First-principles data

* Al2PAs [Pm], on the lattice of Ga2PAs: PET-OMat-S (machine-learned potential) lowest Γ-point phonon frequency excluding acoustic modes (imaginary reported as negative) 69.54 cm^-1
* WMo₂C₃ [P-6m2], at p = 3 GPa: PET-OMAD-S (machine-learned potential) lowest Γ-point phonon frequency excluding acoustic modes (imaginary reported as negative) 157.3 cm^-1
* Hg₂SSe [P-4m2], uniaxially strained by +0.5% along [001]: Stillinger-Weber (force field) lowest Γ-point phonon frequency excluding acoustic modes (imaginary reported as negative) 69.79 cm^-1
* B1 yttrium arsenide, uniaxially strained by -2.25% along [001]: DFT-PBEsol lowest Γ-point phonon frequency excluding acoustic modes (imaginary reported as negative) 185.9 cm^-1
* Ga4P2AsSb [Pmm2]: GFN1-xTB (tight binding) lowest Γ-point phonon frequency excluding acoustic modes (imaginary reported as negative) 44.59 cm^-1
* Ga₃AlP₄ [P3m1], +2% strain along [0001], no Poisson relaxation: DFT-PBEsol lowest Γ-point phonon frequency excluding acoustic modes (imaginary reported as negative) 63.25 cm^-1, mean electronic dielectric constant ε∞ 10.03, long-wavelength refractive index n∞ averaged over polarisation directions 3.167
* niobium phosphide [I4₁md], (001) plane strained biaxially by -1%: DFT-PBEsol lowest Γ-point phonon frequency excluding acoustic modes (imaginary reported as negative) 188.1 cm^-1
* In₄GaAs₂Bi₃ [I-4m2]: SevenNet-0 (machine-learned potential) lowest Γ-point phonon frequency excluding acoustic modes (imaginary reported as negative) 27.27 cm^-1